DFT results

| compound | space group | system | theory | result |
|---|---|---|---|---|
| BePdF<sub>6</sub> | R-3 | (11-20) face, film thickness 9.6 Å | LDA | electron affinity 9.38 eV |
| GeSi<sub>2</sub>N<sub>4</sub> | Imma | neutral Ge-site vacancy, 56 atoms per supercell | r2SCAN+D3(BJ) | total spin magnetic moment of the cell 4 μ_B; maximum site-projected spin moment 0.506 μ_B |
| FeB-type hafnium monosilicide | - | (100) face, film thickness 6.9 Å | rVV10 | electronic density of states near the Fermi level (within about 0.2 eV) 0.562 states/eV per atom |
| MoSSe | P-3m1 | 2D form, 1 ML | MACE-MPA-0+D3(BJ) (machine-learned potential) | E<sub>form</sub> -0.74 eV/atom |